When the reaction O-Cu(hfac)* + H2O → O-Cu(OH)* + Hhfac (co-reactant's ligand exchange; following O-H* + Cu(hfac)2 → O-Cu(hfac)* + Hhfac; the grafted Cu is bonded to one O of the surface) on α-cristobalite SiO2(101) with single silanols (one OH per surface Si) at 4.9 per nm² (A = 1.63 nm² per surface cell) is calculated with transition-state theory on r2SCAN+rVV10 (remark: this method missed its lab check on barriers; a higher saddle may lie on the way; the products lie above the transition state), the log10[k(400 °C)/s⁻¹], starting from the adsorbed state is 3.3.
We ran transition-state theory on rev-vdW-DF2//r2SCAN+rVV10 on the etch step (*Ge)2(*GeH)Ge(OH) + HF(g) + HF(g) → (*Ge)2(*GeH)GeF + HF(g) + H2O(g) (HF replacing OH, with a second HF as the proton's relay) on (OH + H)/Ge(100)-(2×1) (one pair on each dimer, every OH on the same side of the row) (at the Ge (initially O 1.80 Å, Ge 2.44/2.45/2.52 Å) where the 1.80 Å bond breaks, 1.28 nm² cell area) (remark: r2SCAN+rVV10 missed its lab check on barriers; the products lie above the transition state) and found that its log base 10 of the per-second reaction rate constant of the adsorbed species at 25 °C is 2.0, its log base 10 of the per-second reaction rate constant of the adsorbed species at 250 °C is 6.8 and its log base 10 of the per-second reaction rate constant of the adsorbed species at 600 °C is 9.4.
When the reaction Si2Cl6 → SiCl3* + SiCl3* (dissociative adsorption; SiCl3 = trichlorosilyl) on bare anatase TiO2(101) (1.16 nm² cell) is calculated with transition-state theory on HSE06-D3(BJ)//r2SCAN+rVV10 (remark: r2SCAN+rVV10 missed its lab check on barriers), the base-10 log of the elementary-step rate constant, in s⁻¹, from the adsorbed initial state at 400 °C is 3.5.
We ran transition-state theory on HSE06-D3(BJ)//r2SCAN+rVV10 on the etch step (*N)SiF3 + HF(g) + NH3(g) → *NH + NH3(g) + SiF4(g) (HF breaking the last Si-N back bond, with NH3 as the proton's relay; once the site has reacted with 2 HF; the site also has a dative bond to *NH2) on β-Si3N4(10-10) with NH2 and NH coverages of 4.5 and 4.5 nm⁻² (simulation cell of 1.32 nm²) (remark: r2SCAN+rVV10 missed its lab check on barriers; the products lie above the transition state) and found that its log base 10 of the per-second reaction rate constant of the adsorbed species at 25 °C is -6.3, its log base 10 of the per-second reaction rate constant of the adsorbed species at 250 °C is 1.5 and its log base 10 of the per-second reaction rate constant of the adsorbed species at 600 °C is 5.6.
When the reaction CH2* → CH* + H* (decomposition of an adsorbed fragment; the group's H moves to a surface Ge atom that is bonded to its site) bridging neighbouring atoms of two dimers in one row (Si and Si) on otherwise clean Si0.5Ge0.5(001)-(2×1) strained to the Si lattice constant (−2.0%) (A = 2.36 nm² per surface cell) is calculated with transition-state theory on RPBE//r2SCAN+rVV10 (remark: r2SCAN+rVV10 missed its lab check on barriers; a state with two lone dangling bonds may have a lower, spin-polarized form; one random arrangement of the alloy; other bonds change too; the path was followed in a higher electronic state), the common logarithm of the reaction rate constant over the barrier (s⁻¹) at T = 400 °C is -1.2, the common logarithm of the reaction rate constant over the barrier (s⁻¹) at T = 600 °C is 2.2, the common logarithm of the reaction rate constant over the barrier (s⁻¹) at T = 800 °C is 4.3 and the common logarithm of the reaction rate constant over the barrier (s⁻¹) at T = 1000 °C is 5.8.
When the reaction CH3* → CH2* + H* (decomposition of an adsorbed fragment; the group's H moves to a surface Si atom that is bonded to its site) at the two atoms of one dimer (Si-CH3 and bare Si) on otherwise H-covered 3C-SiC(001)-2×1 (1.52 nm² cell) is calculated with transition-state theory on r2SCAN+rVV10 (remark: this method missed its lab check on barriers), the common logarithm of the reaction rate constant over the barrier (s⁻¹) at T = 1100 °C is 5.6, the common logarithm of the reaction rate constant over the barrier (s⁻¹) at T = 1350 °C is 6.9 and the common logarithm of the reaction rate constant over the barrier (s⁻¹) at T = 1600 °C is 7.8.
We ran transition-state theory on HSE06-D3(BJ)//r2SCAN+rVV10 on the reaction O-H* + SiHMe(OEt)2 → O-SiHMe(OEt)* + EtOH (first ligand exchange) on hydroxylated α-Al2O3(0001) with 15.3 bridging OH per nm² (in-plane supercell area of 1.37 nm²) (remark: r2SCAN+rVV10 missed its lab check on barriers; a higher saddle may lie on the way) and found that its base-10 log of the elementary-step rate constant, in s⁻¹, from the adsorbed initial state at 100 °C is -0.7, its base-10 log of the elementary-step rate constant, in s⁻¹, from the adsorbed initial state at 200 °C is 2.0, its base-10 log of the elementary-step rate constant, in s⁻¹, from the adsorbed initial state at 300 °C is 3.7 and its base-10 log of the elementary-step rate constant, in s⁻¹, from the adsorbed initial state at 400 °C is 4.9.
When the reaction P(SiH3)3(g) + Cl* → P(SiH3)2* + SiH3Cl(g) (exchange with a surface group; the two bonds swap partners) at a surface Si atom on Cl-covered Si(001)-2×1 (2.36 nm² cell) is calculated with transition-state theory on HSE06-D3(BJ)//r2SCAN+rVV10 (remark: not checked against measurements), the base-10 log of the elementary-step rate constant, in s⁻¹, from the adsorbed initial state at 800 °C is 3.8 and the base-10 log of the elementary-step rate constant, in s⁻¹, from the adsorbed initial state at 1000 °C is 4.7.